crystal	theory	remark	thermodynamic threshold energy at 0 K [eV]
the gas-phase ion-pair formation e⁻ + TaCl3(OiPr)2 → TaCl2(OiPr)2⁺ + Cl⁻ + e⁻	ωB97M-V//ωB97X-D3(BJ)	not checked against measurements	6.13
gas-phase dissociative ionization e⁻ + SnMe3Et → SnMe2Et⁺ + CH3 + 2 e⁻	CCSD(T)//ωB97X-D3(BJ)	not checked against measurements	9.29
the gas-phase dissociative electron attachment e⁻ + BCpMe2 → BMe2⁻ + Cp	B2GP-PLYP-D3(BJ)//ωB97X-D3(BJ)	not checked against measurements	3.69
the gas-phase ion-pair formation e⁻ + Zr(NCO)(NMe2)3 → Zr(NMe2)3⁺ + NCO⁻ + e⁻	B2GP-PLYP-D3(BJ)//ωB97X-D3(BJ)	not checked against measurements	7.13